DFT results

CuRh2Al (space group Fm-3m) by DFT-HSE06 → wavenumber of the lowest-lying optical phonon at the Brillouin zone centre (negative if imaginary) 192.9 cm^-1